Within DFT-r2SCAN, rhombohedral NaAsNF (R3m, no. 160) is found to have a theoretical band-gap energy of 1.74 eV. rhombohedral Mg2AsI (R3m, no. 160) was studied in HSE06@PBE, where its theoretical band-gap energy equals 1.52 eV. tetragonal AgLiSe (P4/nmm, no. 129) (+2% (001) biaxial strain, out-of-plane dimension fixed) was studied in PBE+D3(BJ), where its theoretical band-gap energy equals 0.44 eV. Within HSE06@PBE, hexagonal cadmium sulfide is found to have a theoretical band-gap energy of 1.99 eV. In the lab, it shows a band gap of 2.45 eV (wurtzite). orthorhombic ZnMg2O3 (Pmmm, no. 47) (at 4.5 GPa) was studied in mBJ, where its theoretical band-gap energy equals 4.39 eV. Within HSE06@PBE, tetragonal GeSiO4 (I-4, no. 82) (uniaxial [001] strain of +1%) is found to have a theoretical band-gap energy of 6.70 eV. cubic TiS2 (titanium disulfide) (Pa-3, no. 205) was studied in DFT (LDA), where its theoretical band-gap energy equals 0.00 eV. When TiS2 (1T, P-3m1) is measured, the band gap is 0.17 eV. Within PBE0, cubic Sc2O3 (scandium oxide) (Ia-3, no. 206) (lattice parameters set to Lu2O3 values) is found to have a theoretical band-gap energy of 6.26 eV. As measured, unstrained Sc2O3 (cubic, Ia-3) has a band gap of 6.0 eV.